First-principles data

compound, symmetry, case, theory, remark, result
La-Co-Au compound La₅CoAu₂, Pbam, "(010) surface, 12.4 Å thick layer", HSEsol, -, average DOS within approximately ±0.2 eV of the Fermi level 0.723 states/eV per atom
strontium tantalum oxide Sr₂TaO₄, I4/mmm, "(100) surface, 6.0 Å thick layer", HSE06, -, average DOS within approximately ±0.2 eV of the Fermi level 0.310 states/eV per atom
Pd2Ni, Immm, -, r2SCAN+rVV10, -, average DOS within approximately ±0.2 eV of the Fermi level 1.150 states/eV per atom; avg. Fermi velocity v_F 3.055 10⁵ m/s; spin polarisation in the vicinity of the Fermi level -78.34 %; maximum atom-resolved spin moment 1.056 μB
Ta-Mo compound TaMo₆, I4/mmm, "(100) surface, 4.7 Å thick layer", HISS, -, average DOS within approximately ±0.2 eV of the Fermi level 0.651 states/eV per atom
Co-Pt-Cu compound CoPt₄Cu₅, P1̄, -, MS-B86bl, -, average DOS within approximately ±0.2 eV of the Fermi level 0.862 states/eV per atom; spin polarisation in the vicinity of the Fermi level -49.30 %; maximum atom-resolved spin moment 2.146 μB
Mg4CuIn, C2/c, "(010) surface, 12.4 Å film", WC, -, average DOS within approximately ±0.2 eV of the Fermi level 0.416 states/eV per atom
ScHfRhCo, F-43m, "(110) surface, 6.7 Å film", r2SCAN, doubtful, average DOS within approximately ±0.2 eV of the Fermi level 0.591 states/eV per atom
nickel copper telluride NiCuTe, -, "film, in (001) orientation,, roughly 12 angstroms thick, using the ordered phase's crystallographic axes", LDA, -, average DOS within approximately ±0.2 eV of the Fermi level 0.686 states/eV per atom
hafnium tin antimonide Hf₅SnSb₂, I4/mcm, "(101) surface, 12.5 Å thick layer", MGGAC, -, average DOS within approximately ±0.2 eV of the Fermi level 0.663 states/eV per atom
V-W compound V₄W₃, I4/mmm, "(101) surface, 9.1 Å thick layer", PBEsol, -, average DOS within approximately ±0.2 eV of the Fermi level 1.062 states/eV per atom
plutonium ruthenium silicide PuRu₂Si₂, I4/mmm, "(100) surface, 4.1 Å thick layer", r2SCAN+SOC, -, average DOS within approximately ±0.2 eV of the Fermi level 1.089 states/eV per atom; maximum atom-resolved spin moment 4.943 μB; largest single-atom μ_orb (magnitude) 1.519 μB
Pt-Au-Cu-In compound PtAuCuIn, I4̄m2, -, LDA, -, average DOS within approximately ±0.2 eV of the Fermi level 0.320 states/eV per atom; avg. Fermi velocity v_F 8.997 10⁵ m/s
RbTeF6, -, "(11-20) film, about 8 Å thick (on the ordered crystal's own axes)", PBEsol, "doubtful: the average over energy may be far from the value at the Fermi level itself, and can even change the other way", average DOS within approximately ±0.2 eV of the Fermi level 0.636 states/eV per atom
Zr-Ni-Cu compound Zr₄NiCu, P4/mcc, "(101) surface, 4.0 Å thick layer", PBEsol, -, average DOS within approximately ±0.2 eV of the Fermi level 1.330 states/eV per atom
Sc-Pd-Ga compound Sc₃PdGa₂, P4/mmm, "(101) surface, 12.6 Å thick layer", r2SCAN, -, average DOS within approximately ±0.2 eV of the Fermi level 0.618 states/eV per atom
Ni-Cu-Al compound NiCuAl, Cmcm, "(001) surface, 3.8 Å thick layer", HSE06, doubtful, average DOS within approximately ±0.2 eV of the Fermi level 0.381 states/eV per atom
MgSc3Ir2, P4/mmm, -, r2SCAN, -, average DOS within approximately ±0.2 eV of the Fermi level 0.375 states/eV per atom
Y3RhPd2InSn2, Amm2, -, PBEsol, -, average DOS within approximately ±0.2 eV of the Fermi level 0.539 states/eV per atom
Cu-Ga-Al compound CuGaAl, P4/nmm, "(100) surface, 4.1 Å thick layer", LDA, doubtful, average DOS within approximately ±0.2 eV of the Fermi level 0.387 states/eV per atom
Mg-Nb-Co compound MgNbCo₂, -, "film, in (110) orientation,, around 9 angstroms thick, outermost cobalt swapped out for rhodium", r2SCAN, -, average DOS within approximately ±0.2 eV of the Fermi level 0.694 states/eV per atom
CaMg2Ir, Cmcm, "(001) surface, 12.0 Å film", r2SCAN, -, average DOS within approximately ±0.2 eV of the Fermi level 0.351 states/eV per atom
Ni-Au-Sn compound NiAu₄Sn₁₀, R3̄m, "(101̄1) surface, 7.9 Å thick layer", SOGGA, -, average DOS within approximately ±0.2 eV of the Fermi level 0.464 states/eV per atom
palladium zinc arsenide Pd₈Zn₂As, Immm, "(001) surface, 13.2 Å thick layer", r2SCAN, -, average DOS within approximately ±0.2 eV of the Fermi level 0.409 states/eV per atom
TaMn5Al4, P4/mmm, -, r2SCAN, -, average DOS within approximately ±0.2 eV of the Fermi level 0.524 states/eV per atom; spin polarisation in the vicinity of the Fermi level -21.95 %; maximum atom-resolved spin moment 3.458 μB